Task: estimate the HSE06 hybrid DFT result for monoclinic SrCaCdTeO$_6$ (space group Cm).
Answer: lowest Γ-point phonon frequency excluding acoustic modes (imaginary reported as negative) 46.18 cm^-1

Q: What does DFT (PBEsol) give for orthorhombic Cd$_2$HgSSe$_2$ (space group Cmc2$_1$)?
A: The lowest Γ-point phonon frequency excluding acoustic modes (imaginary reported as negative) is 27.77 cm^-1.

Q: What does DFT (PBEsol) give for rhombohedral Sc$_3$C (space group R-3c)?
A: The atomic volume is 18.5 Å3/atom.

Task: estimate the PBEsol+DMFT result for orthorhombic Ni$_2$Se (space group Cmcm).
Answer: maximum PM-phase persistent d-shell moment 0.169 μ_B, instantaneous d-shell moment (maximum over sites) 1.038 μ_B and mass enhancement m*/m 1.580